[r2SCAN+SOC] Ca2LaPt2PdGa3 (space group Amm2), at p = 9 GPa: mean atomic volume = 19 Å³/atom
[r²SCAN] MgPd3 (space group Pmmn), at p = 6 GPa: mean atomic volume = 15 Å³/atom